Computed values

| Formula | Space group | Theory | Mean Bader basin volume (Ba) [Å³] | Mean Bader basin volume (Ga) [Å³] | Mean Bader basin volume (Ge) [Å³] |
|---|---|---|---|---|---|
| Ga₃Ba₂Ge | Fmmm | r2SCAN | 29.4 | 26.7 | 30.9 |